First-principles data

H-adsorbed GaAs(110) (θ = 5.9 H/nm², initially adsorbate-free surface), 1.35 nm² surface cell
functional: r²SCAN+rVV10
average Bader charge on added H atoms coordinated to 1 Ga: -0.35 e
mean H-Ga bond distance for added H coordinated to 1 Ga: 1.551 angstrom